First-principles data

- SiBrCl2* → SiCl2* + Br* on the Si-terminated C54-TiSi2(111) surface: rev-vdW-DF2 (remark: not checked against measurements) reaction energy (each species adsorbed separately) -0.04 eV
- splitting of SiHOC(CH3)(CHC(CH3)(O))* on Co(0001) into co-product adsorbates acetylacetonate (acac*) and SiH*, acac: acetylacetonate: RPBE//rev-vdW-DF2 activation barrier from the adsorbed reactant 0.76 eV
- F on O's site in amorphous In-Zn oxide (In:Zn = 5:1), mean over sites: r2SCAN (remark: a learned potential made the glass; not checked against measurements; some sites trap no further electrons; some of its traps are shallow in r2SCAN, and may ionise in a larger cell) transition level below conduction band (+1/-1) -1.32 eV
- gas-phase reaction ZnH2 + HF → ZnHF + H2: ωB97M-V//PBE0-D3(BJ) (remark: not checked against measurements; the barrier from the reactants' complex may be much higher) activation enthalpy at 298 K (one step, from separated reactants) 32.2 kJ/mol, Gibbs energy of activation at 298 K and 1 bar (one step, from separated reactants) 65 kJ/mol, Gibbs energy of activation at 500 K and 1 bar (one step, from separated reactants) 88 kJ/mol, Gibbs energy of activation at 700 K and 1 bar (one step, from separated reactants) 111 kJ/mol
- bare beta-Si3N4(0001), reaction HfCl4 → HfCl3* + Cl* (dissociative adsorption), A = 1.50 nm² per surface cell: HSE06-D3(BJ)//r²SCAN+rVV10 (remark: not checked against measurements) reaction energy (from the separated reactants to the product, at the best site found) -6.80 eV
- 4H-silicon carbide, W interstitial defect (W_i), 4H polytype, neutral charge state, defect concentration 1 × 10²⁰ cm⁻³: HSE06 (partly with r²SCAN force constants) + T-matrix and Boltzmann transport (remark: the same calculation in r2SCAN missed its lab check; from a small supercell, whose images affect the defect strongly) mean phonon-defect scattering rate from the force-constant change alone (2 THz) 0.17 ns⁻¹, mean phonon-defect scattering rate from the force-constant change alone (3 THz) 0.98 ns⁻¹, mean phonon-defect scattering rate from the force-constant change alone (4 THz) 4.0 ns⁻¹, mean phonon-defect scattering rate from the force-constant change alone (6 THz) 93 ns⁻¹, mean phonon-defect scattering rate from the force-constant change alone (8 THz) 170 ns⁻¹, mean phonon-defect scattering rate from the force-constant change alone (12 THz) 210 ns⁻¹
- SiO2 (amorphous, dried, strained and exposed Si, free OH: 1.4/nm²), N atom (in C2H6N; bonded to 2 C, and to Si of the surface) of reacted Ta(NMe2)5 (split into C8H24N4Ta (on O) and C2H6N (on Si)), at a coverage of 0.69/nm²: r²SCAN+rVV10 (remark: one small patch, and a learned potential made the glass; the surface is metastable, as it has a lower form; other products may be lower) bond length N-C 1.45 Å, bond length N-Si (to the surface) 1.69 Å, height above the adsorbate-free surface's top heavy atom 0.1 Å
- Ga-Zn-O in the amorphous phase (Ga:Zn at. ratio 2:1), Zn atom (bonded to 4 O; 3.81 Å from the defect) at an O vacancy holding two H (charge 0; as two H on metals; the missing O was bonded to 3 Ga; nearest metals Ga at 1.6 Å, Ga at 2.2 Å, Ga at 3.1 Å, Zn at 3.2 Å and Ga at 3.3 Å): r2SCAN (remark: such values missed their lab check; a learned potential made the glass) quadrupole coupling C_Q of ⁶⁷Zn 21.8 MHz, field-gradient asymmetry η 0.29
- low-density a-InGaZnO4 (ρ = 4.75 g/cm³), In atom (bonded to 5 O at 2.00 to 2.31 Å), quenched, defect-free, sample ID 7: HSE06 on r²SCAN geometries (remark: such values missed their lab check, which had only other elements; a learned potential made the glass) quadrupole coupling C_Q of ¹¹⁵In 296 MHz
- bare α-Al2O3(0001), ordered monolayer of the sulfonic acid C10H5F17O3S (R-SO3H → RSO3* + H*, R = 1H,1H,2H,2H-perfluorodecyl, H* on a surface anion), 2.04 molecules per nm², 2 per cell: optB88-vdW on rev-vdW-DF2 geometries (remark: this kind of calculation missed its lab check; such changes were mostly too negative; a surface atom has sunk, which raises the work function, and another form may be as low) change in work function on coating (the step in the vacuum level, with no band bending) 0.74 eV
- PbSnO3 (R3c): LDA (remark: not checked against measurements; the cell is polar, so this may be a frozen ferroelectric's response) static dielectric constant (at 0 K) 50.1
- monoclinic zirconium oxide (P2_1/c), F interstitial defect (F_i), in the q = -1 charge state: r2SCAN (remark: such values missed their lab check, which had only other elements) initial-state Zr 3d binding-energy shift from the perfect crystal (one atom 3.6 Å from the defect's centre) -0.24 eV, initial-state Zr 3d binding-energy shift from the perfect crystal (one atom 4.5 Å from the defect's centre) -0.25 eV
- amorphous In-Ga-Zn oxide (In:Ga:Zn = 1:1:2), O atom (bonded to 1 Ga and 2 Zn at 1.84 to 1.92 Å), defect-free, quenched sample 5: HSE06 on r²SCAN geometries (remark: such values missed their lab check; a learned potential made the glass) quadrupole coupling C_Q of ¹⁷O 5.64 MHz
- single Mo interstitial in amorphous SiOₓ, x = 1.5, charge +1 e, most stable site in each amorphous cell, cell-averaged: r2SCAN (remark: this method missed its lab check; the glass is a bond-switching model) distance from Mo to its nearest atom 2.20 Å
- bare Cu(100) surface, ordered monolayer of the thiol C6H6S (R-SH → RS* + ½ H2, R = phenyl), 3.94 × 10¹⁴ molecules/cm², 2 per cell: rev-vdW-DF2 (remark: this kind of calculation missed its lab check; without the metal adatoms that real thiolates bind; such changes were mostly too negative) change in work function on coating -1.46 eV
- sodium–chromium neutral-atom pair in isolation, lowest-lying state found, unrestricted orbitals: scalar-relativistic PBE0 (remark: unlike r2SCAN's) net number of unpaired spins (0.5 Å apart) 1